We ran RPBE on KNa₂ (Fd3̄m, cubic) and found that its RPBE Ead(CO) is -0.15 eV, its RPBE Ead(COOH) is -0.99 eV and its CO adsorption energy minus COOH adsorption energy using the RPBE functional is 0.83 eV.